Relaxed structures from a DFT study of these cases:
- H2 adsorbed on a full inhibitor layer of butanoic acid (bound by nPrCOOH → C4H7O2* + ½ H2; 6.1 per nm²) on bare Cu(111)
- the reaction C4H7O2* + H2 → nPrCOOH + H* at a full inhibitor layer of butanoic acid (bound by nPrCOOH → C4H7O2* + ½ H2; 6.1 per nm²) on bare Cu(111)

They can include metastable forms and reference structures, such as a clean host or a free molecule. Learned potentials proposed many of the starting structures, and made any amorphous part.

A slab (C32Cu108H57O16), relaxed in r2SCAN+rVV10 with the first 54 atoms held:
213
Lattice="13.0813 0 0 -6.5407 11.3288 0 0 0 30" pbc="T T F"
Cu 2.907 0 6
Cu 7.267 0 6
Cu 11.628 0 6
Cu 0.727 1.259 6
Cu 5.087 1.259 6
Cu 9.448 1.259 6
Cu -1.454 2.518 6
Cu 2.907 2.518 6
Cu 7.267 2.518 6
Cu 0.727 3.776 6
Cu 5.087 3.776 6
Cu 9.448 3.776 6
Cu -1.454 5.035 6
Cu 2.907 5.035 6
Cu 7.267 5.035 6
Cu -3.634 6.294 6
Cu 0.727 6.294 6
Cu 5.087 6.294 6
Cu -1.454 7.553 6
Cu 2.907 7.553 6
Cu 7.267 7.553 6
Cu -3.634 8.811 6
Cu 0.727 8.811 6
Cu 5.087 8.811 6
Cu -5.814 10.07 6
Cu -1.453 10.07 6
Cu 2.907 10.07 6
Cu 1.454 0 8.056
Cu 5.814 0 8.056
Cu 10.174 0 8.056
Cu -0.727 1.259 8.056
Cu 3.634 1.259 8.056
Cu 7.994 1.259 8.056
Cu 1.454 2.518 8.056
Cu 5.814 2.518 8.056
Cu 10.174 2.518 8.056
Cu -0.727 3.776 8.056
Cu 3.634 3.776 8.056
Cu 7.994 3.776 8.056
Cu -2.907 5.035 8.056
Cu 1.454 5.035 8.056
Cu 5.814 5.035 8.056
Cu -0.727 6.294 8.056
Cu 3.634 6.294 8.056
Cu 7.994 6.294 8.056
Cu -2.907 7.553 8.056
Cu 1.454 7.553 8.056
Cu 5.814 7.553 8.056
Cu -5.087 8.811 8.056
Cu -0.727 8.811 8.056
Cu 3.634 8.811 8.056
Cu -2.907 10.07 8.056
Cu 1.454 10.07 8.056
Cu 5.814 10.07 8.056
Cu 10.897 1.236 10.045
Cu -0.008 10.041 10.044
Cu 2.174 1.26 10.088
Cu 6.533 1.259 10.135
Cu 0.011 2.525 10.08
Cu 8.703 2.533 10.097
Cu 6.517 3.753 10.099
Cu 10.902 3.766 10.083
Cu 4.337 4.989 10.128
Cu 8.727 5.03 10.09
Cu -2.188 6.289 10.14
Cu 6.537 6.295 10.078
Cu -0.011 7.52 10.142
Cu 4.335 7.521 10.08
Cu 8.712 7.551 10.149
Cu -2.189 8.791 10.11
Cu 2.171 8.778 10.132
Cu 6.542 8.8 10.092
Cu -4.38 10.043 10.117
Cu 4.335 10.055 10.089
Cu -2.17 11.322 10.085
Cu 2.16 11.289 10.086
Cu 6.54 11.298 10.093
Cu 4.356 2.507 10.167
Cu 2.167 3.754 10.185
Cu -0.001 5.016 10.173
Cu 2.178 6.281 10.155
Cu 9.429 1.237 12.027
Cu 11.586 2.458 12.016
Cu 7.263 5.026 12.037
Cu 5.072 8.789 12.038
Cu -3.637 11.31 12.045
Cu 0.751 1.225 12.06
Cu 9.468 3.753 12.133
Cu 5.08 6.271 12.064
Cu 0.712 8.827 12.131
Cu -1.417 10.07 12.09
Cu 0.73 11.297 12.119
Cu 5.036 11.279 12.083
Cu 5.103 1.225 12.184
Cu 2.907 2.458 12.22
Cu 7.319 2.494 12.179
Cu 5.133 3.774 12.223
Cu -1.476 5.001 12.161
Cu 2.922 4.995 12.187
Cu 0.724 6.291 12.203
Cu 9.371 6.302 12.158
Cu -1.473 7.522 12.185
Cu 7.199 7.54 12.157
Cu 2.924 7.568 12.211
Cu -3.622 8.842 12.173
Cu 2.895 10.091 12.177
Cu 7.226 10.066 12.198
Cu 0.692 3.732 12.258
H 0.01 10.085 13.078
O -0.57 1.381 13.613
O -2.477 4.365 13.917
O 4.939 0.996 14.131
O 2.88 1.89 14.13
O 7.493 2.846 14.117
O 2.797 5.012 14.118
O 9.261 6.135 14.142
O 0.917 6.242 14.14
O 6.879 7.715 14.08
O -1.473 7.802 14.138
O 3.494 7.885 14.122
O -3.233 9.193 14.096
O 3.116 10.096 14.141
O 5.525 3.933 14.164
O 7.063 9.95 14.194
O 0.308 3.313 14.28
C -0.312 2.266 14.528
C 9.994 5.244 14.626
C 3.88 1.38 14.706
C 6.558 3.459 14.714
C 1.862 5.619 14.704
C -2.293 8.584 14.687
C 7.076 8.798 14.706
C 3.491 9.018 14.684
H 10.568 0.709 15.226
H 10.2 2.412 15.291
C 10.721 1.612 15.822
C -0.858 1.924 15.883
H 7.54 5.653 15.931
H -0.623 10.378 15.898
H -0.829 4.616 15.997
C -2.886 5.201 16.115
H -1.051 6.322 16.093
H 0.031 8.765 16.1
C 3.988 9.106 16.103
H -0.327 1.027 16.219
C 3.825 1.169 16.198
C 6.71 3.679 16.199
C 1.839 5.565 16.209
H 8.334 8.093 16.202
C 7.377 8.628 16.177
C -2.11 8.841 16.163
H 4.601 10.007 16.183
H 3.73 0.089 16.344
H 5.836 5.636 16.265
H 4.617 8.238 16.301
H 7.604 3.155 16.543
H 9.836 4.232 16.479
H 1.301 4.642 16.459
H 3.792 4.73 16.468
C 6.781 5.167 16.547
C -1.42 5.379 16.501
C -0.74 9.449 16.466
H -2.911 9.491 16.513
H 4.808 1.423 16.605
H 1.751 1.518 16.568
H -0.637 2.727 16.587
H 9.577 5.975 16.573
H 1.222 6.39 16.573
H 3.741 6.464 16.59
H 6.651 7.919 16.582
H -4.892 10.564 16.602
H 2.732 2.953 16.654
H 5.844 3.241 16.704
H -2.205 7.89 16.696
C 2.71 1.896 16.925
C 3.203 5.557 16.873
H 2.269 10.075 16.944
H 2.184 8.324 16.982
C -5.639 9.884 17.021
H 6.488 10.413 16.96
C 2.858 9.173 17.128
H 9.075 1.161 17.153
C 10.132 1.43 17.211
H 10.649 0.64 17.761
H 10.213 2.344 17.807
C -1.243 5.323 18.01
C 7.072 5.364 18.027
C -0.58 9.71 17.957
H 0.374 10.188 18.184
H 8.039 4.929 18.3
H -0.201 5.469 18.3
H 7.098 6.421 18.301
H -1.374 10.366 18.327
C 2.828 1.719 18.432
H -1.569 4.359 18.413
C 3.077 5.46 18.386
H -1.837 6.097 18.506
H -0.632 8.777 18.527
C 3.404 9.158 18.549
C -5.335 9.559 18.478
H 6.313 4.877 18.645
H -4.362 9.068 18.581
H 2.873 0.66 18.699
H 2.577 4.533 18.678
H 3.972 8.243 18.735
H 4.074 10.002 18.726
H 3.739 2.19 18.813
H 2.485 6.289 18.784
H 4.051 5.484 18.879
H 6.993 8.882 18.888
H 1.98 2.16 18.961
H -5.326 10.456 19.099
H 2.601 9.208 19.287
